Simulation summary

crystal  symmetry  method  result
Al₃Co₈Nb₄Si  No. 139  r2SCAN  formation energy from the elements -0.46 eV/atom
EuNaPt₂Tl  No. 9  r2SCAN  V/N 22.9 A^3/atom